formula  space group  theory  result
Sr2AuSn  P4/mmm  DFT (r2SCAN)  average QTAIM charge of Sr 1.35 e; average QTAIM charge of Au -1.22 e; average QTAIM charge of Sn -1.48 e
monoclinic Ca2GaGeN  P21/m  DFT (r2SCAN)  average QTAIM charge of Ca 1.44 e; average QTAIM charge of Ga 0.30 e; average QTAIM charge of Ge -1.34 e; average QTAIM charge of N -1.84 e
monoclinic As4Ca2CeZr  P2/m  DFT (r2SCAN)  average QTAIM charge of Ca 1.43 e; average QTAIM charge of Ce 1.64 e; average QTAIM charge of Zr 1.85 e; average QTAIM charge of As -1.59 e
YScSb  P4/nmm  DFT (r2SCAN)  average QTAIM charge of Y 1.46 e; average QTAIM charge of Sb -2.25 e
rhombohedral AgCuF6  R-3  DFT (r2SCAN)  average QTAIM charge of Ag 1.67 e; average QTAIM charge of Cu 1.77 e; average QTAIM charge of F -0.57 e
orthorhombic CrGeNb  Pnma  DFT (r2SCAN)  average QTAIM charge of Nb 0.92 e; average QTAIM charge of Cr 0.44 e; average QTAIM charge of Ge -1.36 e
orthorhombic Rh2SnZr  Pmmn  DFT (r2SCAN)  average QTAIM charge of Rh -0.97 e; average QTAIM charge of Zr 1.68 e; average QTAIM charge of Sn 0.27 e
monoclinic O9Se2V2  P21/c  DFT (r2SCAN)  average QTAIM charge of V 2.31 e; average QTAIM charge of Se 2.16 e; average QTAIM charge of O -0.99 e
tetragonal Cu3PdSn4Sr2  P-4m2  DFT (r2SCAN)  average QTAIM charge of Sr 1.40 e; average QTAIM charge of Pd -0.83 e; average QTAIM charge of Cu -0.41 e; average QTAIM charge of Sn -0.19 e
orthorhombic AuInLa2Te5  Cmc21  r2SCAN+rVV10  average QTAIM charge of La 1.74 e; average QTAIM charge of Au -0.45 e; average QTAIM charge of In 0.84 e; average QTAIM charge of Te -0.77 e
LaNiGa  C2/m  DFT (r2SCAN)  average QTAIM charge of La 1.31 e; average QTAIM charge of Ni -0.76 e; average QTAIM charge of Ga -0.55 e
orthorhombic GePd2Sb  Pmc21  DFT (r2SCAN)  average QTAIM charge of Pd -0.37 e; average QTAIM charge of Ge 0.30 e; average QTAIM charge of Sb 0.44 e
monoclinic AcBi3S6  P21/m  r2SCAN+rVV10  average QTAIM charge of Bi 1.39 e; average QTAIM charge of Ac 2.07 e; average QTAIM charge of S -1.04 e
cubic AgAlMgY  F-43m  DFT (r2SCAN)  average QTAIM charge of Y 1.46 e; average QTAIM charge of Mg 1.52 e; average QTAIM charge of Ag -1.50 e; average QTAIM charge of Al -1.48 e
tetragonal AsPd3  I-4  DFT (r2SCAN)  average QTAIM charge of Pd -0.06 e; average QTAIM charge of As 0.17 e
monoclinic InMg2Ni2  C2/c  DFT (r2SCAN)  average QTAIM charge of Mg 1.55 e; average QTAIM charge of Ni -1.28 e; average QTAIM charge of In -0.54 e
tetragonal Cl2NdO2Sm  P4mm  DFT (r2SCAN)  average QTAIM charge of Nd 2.18 e; average QTAIM charge of Sm 2.18 e; average QTAIM charge of O -1.38 e; average QTAIM charge of Cl -0.80 e
orthorhombic Al4In9La11  Cmmm  DFT (r2SCAN)  average QTAIM charge of La 1.15 e; average QTAIM charge of In -1.09 e; average QTAIM charge of Al -0.70 e
orthorhombic O4PbSiTl2  Pmn21  r2SCAN+rVV10  average QTAIM charge of Tl 0.69 e; average QTAIM charge of Pb 1.35 e; average QTAIM charge of Si 3.29 e; average QTAIM charge of O -1.50 e
tetragonal In9Sc2Sr  P4/mmm  DFT (r2SCAN)  average QTAIM charge of Sr 1.22 e; average QTAIM charge of Sc 1.38 e; average QTAIM charge of In -0.44 e
tetragonal rubidium tetracyanoborate  I41/a  DFT (r2SCAN)  average QTAIM charge of Rb 0.92 e; average QTAIM charge of B 2.13 e; average QTAIM charge of C 0.59 e; average QTAIM charge of N -1.35 e
BaAuBi  I41md  r2SCAN+rVV10  average QTAIM charge of Ba 1.34 e; average QTAIM charge of Au -0.83 e; average QTAIM charge of Bi -0.51 e
orthorhombic B4W2Zr  Immm  DFT (r2SCAN)  average QTAIM charge of Zr 1.66 e; average QTAIM charge of W 0.81 e; average QTAIM charge of B -0.82 e
monoclinic AsNb9O25  C2  DFT (r2SCAN)  average QTAIM charge of Nb 2.91 e; average QTAIM charge of As 2.91 e; average QTAIM charge of O -1.16 e
monoclinic Rb2SSe2V  C2/m  r2SCAN+rVV10  average QTAIM charge of Rb 0.82 e; average QTAIM charge of V 1.42 e; average QTAIM charge of Se -1.02 e; average QTAIM charge of S -1.03 e
hexagonal SiY2  P-62m  DFT (r2SCAN)  average QTAIM charge of Y 1.27 e; average QTAIM charge of Si -2.54 e
Bi2FeAlO6  R3  r2SCAN+U  average QTAIM charge of Bi 1.95 e; average QTAIM charge of Fe 1.92 e; average QTAIM charge of Al 2.59 e; average QTAIM charge of O -1.40 e
orthorhombic Rh5Y2Zn5  Pmmm  DFT (r2SCAN)  average QTAIM charge of Y 1.81 e; average QTAIM charge of Rh -0.80 e; average QTAIM charge of Zn 0.08 e
monoclinic Ir2Y2Zr3  C2/m  DFT (r2SCAN)  average QTAIM charge of Y 1.43 e; average QTAIM charge of Zr 0.82 e; average QTAIM charge of Ir -2.66 e
monoclinic ClGd3S8Si2  C2/c  DFT (r2SCAN)  average QTAIM charge of Gd 2.00 e; average QTAIM charge of Si 2.73 e; average QTAIM charge of S -1.34 e; average QTAIM charge of Cl -0.72 e
cubic Al7Pd3  Im-3m  DFT (r2SCAN)  average QTAIM charge of Pd -3.32 e; average QTAIM charge of Al 1.42 e
tetragonal Ra3S7Zr2  I4/mmm  r2SCAN+rVV10  average QTAIM charge of Ra 1.56 e; average QTAIM charge of Zr 2.20 e; average QTAIM charge of S -1.30 e